Simulation summary

Crystal  Symmetry  Functional  Remark  Formation energy per atom [eV per atom]
GaInBa₂O₅  Ima2  DFT-PBEsol  -  -2.29
Na2SnF6  P-31m  RPA@r2SCAN  -  -2.89
Ga₃InAs₂N₂  Pm  PET-OMAD-S (machine-learned potential)  -  -0.14
HgAg₂GeS₂Se₂  C2  MACE-MPA-0 (machine-learned potential)  -  -0.22
GaTiLaGe₂  I4̄m2  DFT (LDA)  -  -0.65
Be₂Ge₂P₃As  C2  optB86b-vdW  -  -0.27
Ti₂CaBaO₆  R3  DFT-r2SCAN  -  -3.33
Mg₃Pd₂Sc₃Si  P6̄2m  TM  -  -0.48
Al₃Cu₂  I4/mmm  rev-vdW-DF2  -  -0.12
ZnLiAsO₄  I4̄  DFT-PBEsol  -  -1.62
MoNbTi₂N₂  Imm2  DFT (LDA)  doubtful: it includes the strain energy of another functional's geometry  -1.18
Pb₃Mn₄Ba₂Ge  Amm2  DFT-PBEsol  not the ground state  0.04